Simulation summary

1. initially bare TiN(100), with N replaced by 3 F at 2.8 per nm², recoil ejection of Ti from the surface, θ = 0° kick along the outward normal to Ti, anchored by 1 Ti-N and 4 Ti-F bonds, 0.20 Å below the highest atom, 0.71 nm² cell, 0 K: RPBE on r2SCAN geometries (remark: not checked against measurements; the free atom's calculated spin isn't the real one's) neutral Ti removal energy at frozen geometry 9.82 eV
2. amorphous mixed oxide of indium, gallium and zinc in the atomic proportions 3:2:1, In atom (bonded to 5 O; to 6 O without the defect; 2.74 Å from the defect) at an O vacancy (charge 0; the missing O was bonded to 2 In, 1 Ga and 1 Zn; nearest metals Zn at 1.5 Å, Ga at 1.7 Å, In at 2.2 Å, In at 2.7 Å and In at 3.2 Å): LAK on r2SCAN geometries (remark: such values missed their lab check, which had only other elements; a learned potential made the glass; the sign means little, as η is near 1) ¹¹⁵In quadrupolar coupling constant C_Q 188 MHz
3. fluorinated ($\bar{1}$11) facet of m-HfO$_2$ (θ_F = 18.3 nm⁻²), F atom (bonded to Hf of the surface) of intact adsorbed ClF3, adsorbed at a surface density of 0.76 × 10¹⁴ per cm²: PBEsol ΔSCF on r2SCAN+rVV10 geometries (remark: its lab check passed, but had no case like this; the surface is metastable, as it has a lower form; partly dissociated, with a bond stretched by over 18%; a bond of the surface opens) F 1s core-level binding energy (CLBE, from the surface's pre-adsorption vacuum level, aligned to one measured peak) 691.62 eV
4. rutile-phase GeO$_2$ (space group P42/mnm) with 2.08% of the Ge atoms replaced by Ta (7.5×10²⁰ cm⁻³), without spin-orbit coupling, periodic arrangement of neutral dopant atoms, undoped bulk r2SCAN cell dimensions: TASK on r2SCAN geometries (remark: the same calculation in HSE06 missed its lab check; other states lie between the host-like edges) calculated change in E$_g$ with doping (host-like valence edge to host-like conduction edge) 0.112 eV
5. amorphous ternary oxide containing gallium and zinc in a mole ratio of 1 to 1, O atom (neighbours Ga at 1.87 Å (which has 4 O), Ga at 1.87 Å (4 O), Zn at 2.04 Å (4 O), Zn at 2.41 Å (4 O); 3.22 Å from the defect) at an O vacancy holding one H (charge -1; as H on metal; the missing O was bonded to 1 Ga and 2 Zn; nearest metals Zn at 1.5 Å, Zn at 2.1 Å, Ga at 2.7 Å, Ga at 2.9 Å and Ga at 3.4 Å): LAK on r2SCAN geometries (remark: such values missed their lab check; a learned potential made the glass; metals trap two of the electrons) ¹⁷O NMR quadrupolar coupling parameter C_Q 2.52 MHz, asymmetry η$_Q$ of the quadrupole coupling tensor 0.57
6. 2H-aluminum nitride, hafnium on the aluminum site (Hf$_\text{Al}$), total magnetization (μB): 0 for q = +1, 1 for q = 0: HSE06 (+1/0) thermodynamic transition level above the valence band edge 4.94 eV, (+1/0) thermodynamic transition level below the conduction band edge 0.66 eV
7. aluminum in No. 225, Mn-Ti complex formed by replacing two Al atoms with one Mn and one Ti, 108-site supercell, pair separation 2.89 Å, ideal site separation 2.82 Å, 4 common host neighbors, antiparallel spins: r2SCAN V$_{rel}$(pair) − ΣV_rel(isolated defects) 0.6 Å³, maximum host-atom displacement 0.06 Å, partial charge on manganese from Bader analysis -0.39 e, d$_{min}$(Mn-Al) 2.74 Å, distance of the manganese atom from its nominal lattice position 0.05 Å, partial charge on titanium from Bader analysis 0.92 e
8. SiHCH$_3$* → CH$_3$* + SiH* on Si/Ti-terminated Ti$_5$Si$_3$(0001): harmonic transition-state theory on RPBE//rev-vdW-DF2 (remark: the program warned about an electronic state; the barrier may be too low, as DFT didn't follow the whole path) log10(k$_f$/s⁻¹) at 200 °C 2.9, log10(k$_f$/s⁻¹) at 300 °C 4.8, log10(k$_f$/s⁻¹) at 400 °C 6.2, log10 k$_b$ (s⁻¹ per site, unit coverages) at 300 °C 2.4
9. As segregated at the Σ9 (114)[1$\bar{1}$0] symmetric tilt grain boundary in bcc Mo, area per solute atom of 0.84 nm²: r2SCAN (remark: not checked against measurements) surface segregation energy from a substitutional site in bulk Mo, solute at its most stable site on either fracture surface (negative if bound) -3.30 eV
10. hexagonal lanthanum oxide, chromium on the lanthanum site (Cr$_\text{La}$), charge -2, spin 5/2, about C1 symmetry, nucleus: Cr with 2 O at 2.03 Å, part of the defect and with the most spin: r2SCAN on HSE06 geometries (remark: transition-metal guests' couplings missed their lab check; this charge is never the stable one; the ground state is unsure; the orbital term is left out, and may be large; in a test radical the isotropic part was over 25% off the all-electron value) ⁵³Cr isotropic hyperfine parameter a -26.8 MHz, axial part (A∥ − A$_{iso}$)/2 of the ⁵³Cr hyperfine tensor -0.72 MHz
11. gallium arsenide in No. 216, Au_Ga at the As core of the perfect 60° dislocation, Burgers vector 1/2⟨110⟩, line along ⟨110⟩, glide plane (111), core structure: glide set, with a 5/7 ring and a single period, one defect per 16.0 Å of line: dielectric-dependent r2SCAN hybrid on r2SCAN geometries (remark: the same calculation in r2SCAN missed its lab check in Si) E$_b$ to the dislocation (E$_b$ > 0 attractive), E$_F$ at midgap, q$_{core}$ = 0, q$_{bulk}$ = -1 1.16 eV
12. O vacancy close to the interface between Al$_2$O$_3$ and 4H-SiC(0001), d = 0.8 Å into a-Al$_2$O$_3$ from interface 1, 4H-SiC(0001) Si face / a-Al$_2$O$_3$: r2SCAN (remark: one site in one model; shallow levels aren't counted; includes a wider rearrangement of the stack; a lower structure may be missing) lowest-formation-energy charge state with the Fermi level at the valence band edge of 4H-SiC 2 e, lowest-formation-energy charge state at the 4H-SiC conduction band minimum 0.00 e